HSE06-D3//r2SCAN+rVV10 gives EtSH adsorbed on amorphous SiO2 with 2.1 OSiMe3 and 2.1 OH per nm² (coverage 0.69 per nm², intact) (remark: not checked against measurements; distant slab atoms move, so it may depend on the cell's size; one small patch, and a learned potential made the glass; the surface is metastable, as it has a lower form) a binding energy to the surface (negative if bound) of -0.53 eV. r2SCAN ΔSCF on r2SCAN+rVV10 geometries gives a surface Ga atom (bonded to 3 O, and to Cl of the adsorbate; 1.1 Å below the adsorbate-free surface's top heavy atom) beside reacted SiCl4 (split into Cl3Si (on O and Zn) and Cl (on Ga)) on clean surface of InGaZnO4 in the amorphous phase (coverage = 0.86/nm2) (remark: its lab check passed, but had no case like this; one small patch, and a learned potential made the glass; other products may be lower) a Ga 2p3/2 binding energy shift relative to the substrate peak of 0.67 eV, a ΔBE_initial(Ga 2p3/2) vs. substrate peak of 0.38 eV and a relaxation contribution to the Ga 2p3/2 chemical shift with respect to the substrate peak of 0.29 eV.